DFT results

Formula & Symmetry & Case & Theory & Remark & ΔE$_{overall}$ per atom removed [eV] \\
\hline
β-phase ZrF$_{4}$($\bar{1}$11) & - & reaction Zr* + 4 F* + 4 HBr(g) → Zr vacancy + ZrBr4(g) + 4 HF(g) at a top Zr atom (originally bonded to 6 F), 1.80 nm^2 surface supercell & r2SCAN+rVV10 & this method missed its lab check on which materials etch & 3.44 \\
CuCl(110) & - & reaction Cu* + Cl* + en(g) → Cu vacancy + CuCl(en)(g) (en = ethylenediamine) at a top Cu atom (originally bonded to 3 Cl), 1.60 nm^2 surface supercell & rev-vdW-DF2//r2SCAN+rVV10 & not checked against measurements; the whole slab distorted, so it may not be the real surface & 0.59 \\
MnCl$_{2}$ in its bulk form & R-3m & etch reaction MnCl2(s) + 2 HI(g) → MnI2(g) + 2 HCl(g) & RPBE//r2SCAN+rVV10 & only r2SCAN+rVV10 has a lab check's verdict & 0.63 \\
MgF$_{2}$(110) & - & reaction Mg* + 2 F* + 2 N2H4(g) → Mg vacancy + MgF2(N2H4)2(g) at a top Mg atom (originally bonded to 5 F), 1.58 nm^2 surface supercell & r2SCAN+rVV10 & not checked against measurements & 3.49 \\
LaCl$_{3}$ in its bulk form & P63/m & etch reaction LaCl3(s) + 2 HNMe2(g) → LaCl(NMe2)2(g) + 2 HCl(g) & rev-vdW-DF2//r2SCAN+rVV10 & only r2SCAN+rVV10 has a lab check's verdict & 5.74 \\
bulk BaF2 & Fm-3m & etch reaction BaF2(s) + HCOOH(g) → BaF(HCOO)(g) + HF(g) & rev-vdW-DF2//r2SCAN+rVV10 & only r2SCAN+rVV10 has a lab check's verdict & 3.48 \\
SrF$_{2}$(111) & - & reaction Sr* + 2 F* + 2 Si(CH3)3(OCH3)(g) → Sr vacancy + Sr(OCH3)2(g) + 2 SiF(CH3)3(g) at a top Sr atom (originally bonded to 7 F), 1.29 nm^2 surface supercell & HSE06-D3(BJ)//r2SCAN+rVV10 & r2SCAN+rVV10 missed its lab check on which materials etch & 6.99 \\
CaF$_{2}$(111) & - & reaction Ca* + 2 F* + HI(g) → Ca vacancy + CaFI(g) + HF(g) at a top Ca atom (originally bonded to 7 F), 1.52 nm^2 surface supercell & rev-vdW-DF2//r2SCAN+rVV10 & r2SCAN+rVV10 missed its lab check on which materials etch & 5.70 \\